Computed values

When selenium-site nitrogen (NSe) (site 2 of 2) in ordered PdTeSe$_{0.5}$S$_{0.5}$ in P3m1 (sublattice concentration 1/6) is calculated with r2SCAN+rVV10, the near-Fermi-level density of states (DOS, window half-width ≈ 0.4 eV) is 0.435 states/eV per atom.
We ran DFT (r2SCAN) on Zr substituting for Ti in HfTiC in Cmmm (1 in 8) and found that its substitution energy is 0.40 eV.
We ran DFT (r2SCAN) on InAg$_2$Sb in Pmm2 and found that its cell volume per atom is 22.1 Å³ per atom.
We ran DFT (LDA) on Te5Se3 in Pm-3m (remark: doubtful: it includes the strain energy of another functional's geometry) and found that its formation energy per atom is 0.04 eV/atom.
When Li$_3$Bi (lithium bismuthide) in Immm is calculated with HSE06@PBE, the theoretical VBM–CBM gap is 0.80 eV. Experiment gives Li3Bi (Fm-3m) a band gap of 0.7 eV (thermal gap).
When oxygen-site chlorine (ClO) (site 2 of 2) in Ni$_3$TeO$_6$ (nickel orthotellurate) in R3 (sublattice concentration 1/24) is calculated with DFT (PBEsol) (remark: not the ground state), the unit-cell edge length a is 5.148 Å, the c-axis lattice parameter is 13.83 Å, the mean distance between the dopant and its 4 nearest neighbours is 2.280 Å and the lattice volume change on a per-atom basis is 3.164 %.
We ran revPBE+D3(BJ) on Mg$_3$Sn (111) in Pm$\bar{3}$m (film 10.3 angstroms in thickness) and found that its vacuum work function is 3.97 eV.
When aluminum-site tin (SnAl) (site 5 of 5) in ordered W$_{0.5}$Mo$_{0.5}$Al$_5$ in P312 (sublattice concentration 1/30) is calculated with DFT (PBEsol), the unit-cell edge length a is 4.907 Å, the c-axis lattice parameter is 8.850 Å, the mean distance between the dopant and its 12 nearest neighbours is 2.843 Å and the lattice volume change on a per-atom basis is 1.414 %.